Calculations on hole-type charge carriers in Ca$_{4}$Al$_{6}$O$_{12}$S [I$\bar{4}$3m] with r²SCAN with spin–orbit coupling (remark: The holes are so heavy that they may hop rather than move in bands, which the calculation assumes) yield a peak thermoelectric power factor per relaxation time at 300 K of 0.34 ×10¹⁰ W/(m K² s), a peak thermoelectric power factor per relaxation time at 600 K of 0.21 ×10¹⁰ W/(m K² s) and a peak thermoelectric power factor per relaxation time at 900 K of 0.15 ×10¹⁰ W/(m K² s). With r²SCAN with spin–orbit coupling, we obtain for electrons in Ca2Ga2SiO6(OH)2 [I-42m] a peak thermoelectric power factor per relaxation time at 300 K of 2.8 ×10¹⁰ W/(m K² s), a peak thermoelectric power factor per relaxation time at 600 K of 7.7 ×10¹⁰ W/(m K² s) and a peak thermoelectric power factor per relaxation time at 900 K of 14 ×10¹⁰ W/(m K² s).